First-principles data

Task: estimate the r2SCAN result for an O atom (bonded to 1 Ga and 3 Zn; 3.23 Å from the defect) at interstitial H (charge -1; as a hydroxyl; nearest metals Ga at 2.5 Å, Ga at 2.6 Å, Zn at 2.6 Å, Ga at 2.8 Å and Zn at 2.9 Å) in non-crystalline InGaZnO4 formed by cooling at 270 kelvin per picosecond (remark: not checked against measurements; a learned potential made the glass; it may ionize in a larger cell; metals trap two of the electrons, and in HSE06 such forms are almost never as stable as charge +1; without the cell's charged background, about 0.2 eV higher per unit of positive charge; with the core hole its sign may differ).
Answer: initial-state ΔBE(O 1s) vs. the O mean in the defect-free film 0.12 eV and ΔE_B(O 1s, initial state) with respect to the same site in the defect-free cell -0.08 eV

Task: estimate the r2SCAN result for an In atom (bonded to 6 O; 3.77 Å from the defect) at interstitial H (charge -1; as H on metal; nearest metals Zn at 1.6 Å, Ga at 1.8 Å, In at 3.1 Å, Ga at 3.2 Å and Ga at 3.2 Å) in amorphous mixed oxide of indium, gallium and zinc in the atomic proportions 1:2:1 (remark: such values missed their lab check, which had only other elements; a learned potential made the glass; usually not the lowest form at this charge).
Answer: QCC C_Q for In-115 97 MHz and quadrupolar asymmetry parameter η_Q 0.46

Q: What does optB88-vdW//rev-vdW-DF2 give for cleavage of hydrogen from surface-bound CH2N, with HCN and H both staying adsorbed, on Al3Ti(110) terminated by aluminum (remark: the same calculation in rev-vdW-DF2 missed its lab check)?
A: The activation barrier relative to the adsorbed reactant is 1.16 eV.

Q: What does rev-vdW-DF2 give for the sublimation La2(C4H14NSi2)6(s) → La2(C4H14NSi2)6(g) (C4H14NSi2 has SMILES C[SiH](C)[N-][SiH](C)C) (molecular crystal, sp. gr. P-1, Z(primitive) = 2) (remark: this method missed its lab check on differences between like compounds; probably too high, as the crystal has no thermal expansion or disorder)?
A: The entropy of sublimation at 298 K and 1 bar is 288 J/(mol K).